According to r2SCAN, B on a Si site at the Σ5 (210)[001] symmetric tilt grain boundary of CaF2-type NiSi2 (solute at the Si site with the most free volume, 1 atom per 1.30 nm²) (remark: not checked against measurements) has a ΔE_seg from a substitutional site in bulk NiSi2 (negative = attractive) of -0.67 eV.